Computed values

Q: What does LDA give for cubic W-Pt compound W$_3$Pt (space group Pm-3n)?
A: The N(E) within ~0.2 eV of E$_F$ is 0.919 states/eV per atom.

Task: estimate the rVV10 result for 2H-NbSe$_2$ (uniaxial strain ∥ [1-100]: +3%).
Answer: N(E) within ~0.2 eV of E$_F$ 1.025 states/eV per atom, strain energy 6.798 meV atom⁻¹ and uniaxial stress (tension positive) 3.289 GPa

Task: estimate the PBEsol result for orthorhombic Cd$_2$SSn$_2$Te$_3$ (space group Pmmm).
Answer: N(E) within ~0.2 eV of E$_F$ 0.226 states/eV per atom

Task: estimate the r2SCAN result for IrRh6Zn (space group P4/mmm) (remark: doubtful: the average over energy may be far from the value at the Fermi level itself, and can even change the other way).
Answer: N(E) within ~0.2 eV of E$_F$ 0.898 states/eV per atom

Q: What does HSE06 give for orthorhombic As$_2$In$_3$Sb (space group Immm)?
A: The N(E) within ~0.2 eV of E$_F$ is 0.460 states/eV per atom.

Q: What does HSE06 give for tetragonal lanthanum chromium ruthenium phosphide (La$_2$CrRu$_3$P$_4$) (space group P-4m2)?
A: The N(E) within ~0.2 eV of E$_F$ is 0.347 states/eV per atom, the spin polarisation of the electronic states near the Fermi level is 1.61 % and the maximum spin magnetic moment on a single atom is 3.353 Bohr magnetons.

Q: What does r2SCAN+rVV10 give for AlBi2Se4 (space group R-3m) (same cell size and shape as InBi2Se4)?
A: The N(E) within ~0.2 eV of E$_F$ is 0.537 states/eV per atom, the G$_{VRH}$ is 11.62 GPa, the isotropic Young's modulus in the Voigt–Reuss–Hill (VRH) scheme is 29.02 GPa, the elastic modulus C$_{11}$ is 44.32 GPa, the elastic modulus C$_{12}$ is 17.40 GPa and the elastic modulus C$_{13}$ is 10.14 GPa.

Task: estimate the LDA result for TaW2S2Se4 (space group P3m1).
Answer: N(E) within ~0.2 eV of E$_F$ 0.304 states/eV per atom